(101) surface of α-cristobalite SiO2 with 4.9 Q³ silanols/nm², band of the O-H stretch of OH bonded to Hf and Si (one mode per cell) at the reacting site after the step Hf-O-H* + Zr(NMe2)4 → Hf-O-Zr(NMe2)3* + HNMe2 (earlier: HfCl4 binds at O-H and loses Cl as HCl, then H2O replaces the grafted group's Cl with OH, releasing HCl (three times)), simulation cell of 1.6 nm² by r2SCAN+rVV10 (remark: the product may have lower forms) -> avg. bond length (stretching bonds) 0.975 Å, longitudinal Cartesian force constant between the bonded atoms 44.3 eV/Å²